Computed values

According to MACE-MPA-0 (machine-learned potential), CoCrO4 in Cmcm (+2.4% biaxial strain in the (010) plane, other dimensions held) has a strain energy of 6.829 meV atom⁻¹ and a mean in-plane normal stress in the tension-positive convention of 3.243 GPa.
According to MACE-MPA-0 (machine-learned potential), AgSbSeTe in P3m1 (+2% biaxial strain in the (0001) plane, other dimensions held) has a strain energy of 7.095 meV atom⁻¹ and a mean in-plane normal stress in the tension-positive convention of 2.031 GPa.
At the MACE-MPA-0 (machine-learned potential) level, FeNiB2 in P21/m (+1.5% uniaxial strain along [100], other dimensions held) shows a strain energy of 2.262 meV atom⁻¹ and a tension-positive uniaxial stress of 5.901 GPa.
At the SevenNet-l3i5 (machine-learned potential) level, the palladium indium selenide Pd$_{8}$In$_{2}$Se in P4/mmm (+2.25% shear strain between [100] and [001]) shows a strain energy of 1.251 meV atom⁻¹ and a stress in shear of 1.063 GPa.
According to PET-OMat-S (machine-learned potential), Ruddlesden-Popper Sr2TiO4 in I4/mmm (+1% biaxial strain in the (110) plane) has a strain energy of 2.119 meV atom⁻¹ and a mean in-plane normal stress in the tension-positive convention of 2.390 GPa.
At the PBE+D3(BJ) level, Sn3MgO4 in Amm2 (+1.6% biaxial strain in the (001) plane) shows a strain energy of 3.876 meV atom⁻¹ and a mean in-plane normal stress in the tension-positive convention of 2.330 GPa.
At the DFT-PBE level, cerussite (PbCO$_{3}$) (+1% biaxial strain in the (001) plane) shows a strain energy of 0.361 meV atom⁻¹ and a mean in-plane normal stress in the tension-positive convention of 0.616 GPa.
At the non-SCC DFTB (tight binding) level, orthorhombic tridymite (SiO$_{2}$) in C222$_{1}$ (+1.5% biaxial strain in the (001) plane) shows a strain energy of 1.476 meV atom⁻¹ and a mean in-plane normal stress in the tension-positive convention of 1.133 GPa.